Simulation summary

Al2BAs3 [Imm2], (100) surface, 11.2 Å film
functional: LAK
valence band maximum below the vacuum level: 5.5 eV

FrRb4H5 [No. 71], (100) surface, 8.5 Å film
functional: HISS
valence band maximum below the vacuum level: 4.0 eV

Ta2S3 [P21/m], (110) surface, 8.6 Å film
functional: r²SCAN+SOC
valence band maximum below the vacuum level: 3.4 eV

Cs2IrFCl5 [No. 107], (100) surface, 7.1 Å film
functional: r²SCAN+D3(BJ)
valence band maximum below the vacuum level: 6.1 eV

Al2GaP2As [No. 44], (010) surface, 3.9 Å film
functional: r2SCAN
valence band maximum below the vacuum level: 5.9 eV

BaIrAlO6 [No. 149], (11-20) surface, 5.1 Å film
functional: r2SCAN
valence band maximum below the vacuum level: 6.2 eV

Na5HCl4 [I4/mmm], (100) surface, 5.9 Å film
functional: HSE06
valence band maximum below the vacuum level: 5.3 eV

KMnF4 (potassium tetrafluoromanganate(III)) [No. 14], (010) surface, 7.7 Å film
functional: PBEsol+U
valence band maximum below the vacuum level: 6.4 eV